Computed values

Crystal; Space group; System; Method; Remark; Result
TaFeB₂; Pnma; with the lattice vectors of MoFeB₂; DFT (r2SCAN); -; density of states N(E) averaged over approximately E_F ± 0.4 eV 0.547 states/eV per atom
Pd8Ni3Pt; P1; +0.8% uniaxial strain along [100]; DFT (r2SCAN); -; "density of states N(E) averaged over approximately E_F ± 0.4 eV 0.954 states/eV per atom; spin polarisation near the Fermi level -43.61 %; maximum local spin moment 1.207 μB; E(ε) − E(0) 0.373 meV per atom; applied uniaxial stress (σ > 0 for tension) 1.030 GPa"
PbSnO3; Fd-3m; at 6 GPa; mBEEF; -; density of states N(E) averaged over approximately E_F ± 0.4 eV 0.554 states/eV per atom
Sc₃GeN₂; P6₃/mmc; under 3 GPa; DFT (PBEsol); -; density of states N(E) averaged over approximately E_F ± 0.4 eV 0.200 states/eV per atom
V₁₀Ru; C2/m; +1% (001) biaxial strain; DFT (PBEsol); -; "density of states N(E) averaged over approximately E_F ± 0.4 eV 1.268 states/eV per atom; E(ε) − E(0) 1.575 meV per atom; average in-plane stress (σ_xx + σ_yy)/2 (tensile > 0) 1.871 GPa"
CaFe₇O₁₂; Im3̄; -; DFT (PBEsol); not the ground state; "density of states N(E) averaged over approximately E_F ± 0.4 eV 0.829 states/eV per atom; spin polarisation near the Fermi level -79.64 %; maximum local spin moment 2.633 μB"
Pd₈AgGe₂; C2/m; -; DFT (r2SCAN); -; density of states N(E) averaged over approximately E_F ± 0.4 eV 0.426 states/eV per atom
Re₃Pt₁₂Cu; P4/mmm; -; DFT (r2SCAN); -; "density of states N(E) averaged over approximately E_F ± 0.4 eV 1.103 states/eV per atom; Hill shear modulus 100.6 GPa; Hill-averaged Young's modulus 270.0 GPa; elastic stiffness constant C11 385.6 GPa; elastic stiffness constant C12 241.1 GPa; elastic stiffness constant C13 236.4 GPa"
CaRhAs; P2₁3; -; SCAN; -; density of states N(E) averaged over approximately E_F ± 0.4 eV 0.310 states/eV per atom
CrGeAl₂; I4/mmm; under 5 GPa; DFT (PBEsol); -; "density of states N(E) averaged over approximately E_F ± 0.4 eV 0.593 states/eV per atom; maximum local spin moment 1.845 μB; MCA energy (positive for easy-axis anisotropy) 0.010 meV per atom; MCA energy density (+ easy axis, − easy plane) 0.117 MJ/m³; orbital magnetic moment μ_L of the most magnetic species -0.017 μB"
NbMn₈Co₃; P3m1; -; DFT (r2SCAN); doubtful; "density of states N(E) averaged over approximately E_F ± 0.4 eV 0.793 states/eV per atom; spin polarisation near the Fermi level -10.02 %; maximum local spin moment 3.309 μB"
Nb2V2Cr6CoNi; P2/m; -; r2SCAN+rVV10; -; density of states N(E) averaged over approximately E_F ± 0.4 eV 1.240 states/eV per atom
Zr₃NiLiCuAl₃; P6̄2c; -; hybrid DFT (HSE06); -; density of states N(E) averaged over approximately E_F ± 0.4 eV 0.376 states/eV per atom
PuIn₃; P4/mmm; +2.4% (001) biaxial strain; WC; not the ground state; "density of states N(E) averaged over approximately E_F ± 0.4 eV 2.032 states/eV per atom; maximum local spin moment 5.114 μB"
KRuO₃; Pm3̄m; -; WC; -; density of states N(E) averaged over approximately E_F ± 0.4 eV 0.757 states/eV per atom
VIn3O6; R3; spins ferromagnetic; DFT (LDA); doubtful: the average over energy may be far from the value at the Fermi level itself, and can even change the other way; density of states N(E) averaged over approximately E_F ± 0.4 eV 0.370 states/eV per atom